Li3PdTe2 (Immm)
functional: r²SCAN
shear modulus of elasticity: 15 GPa
tensile modulus: 39 GPa

RuCu2S3 (#29)
functional: r2SCAN+rVV10
theoretical minimum direct band gap: 0.75 eV

WIr2Te6 (#162)
functional: r2SCAN+rVV10
ρ_calc: 9.59 g/cc
energy relative to competing phases: 196 meV/atom
atomization energy per atom: 4.36 eV/atom
density of states at the Fermi level: 0.49 per eV per atom

ScC3Bi4 (P3)
functional: r2SCAN+rVV10
magnetic moment: 0.00 Bohr magnetons per atom

Ta2ZrO6 (#14)
functional: r²SCAN
ρ_calc: 8.37 g/cc
energy relative to competing phases: 60 meV/atom
atomization energy per atom: 7.41 eV/atom

BiNi2TiO6 (R3)
functional: r2SCAN+U+rVV10
mean atomic volume: 11.1 A^3/atom

K2NaCr3H12 (C2/c)
functional: r²SCAN
spin-spiral energy gain over the lowest collinear state: 6.0 meV per magnetic atom

Mn4Co4Si7PN16 (#1)
functional: r²SCAN
ρ_calc: 4.54 g/cc
energy relative to competing phases: 58 meV/atom
atomization energy per atom: 5.32 eV/atom
density of states at the Fermi level: 0.27 per eV per atom

Be2CaAs2 (#164)
functional: r²SCAN
mean atomic volume: 17.6 A^3/atom

Ba2Sb2Te5 (#55)
functional: r²SCAN
E_f: -0.98 eV/atom

MgMn2Te3 (I4/mmm)
functional: r2SCAN+rVV10
theoretical bandgap energy: 0.52 eV

Cu2O4Se (#9)
functional: r2SCAN+U+rVV10
mean atomic volume: 12.2 A^3/atom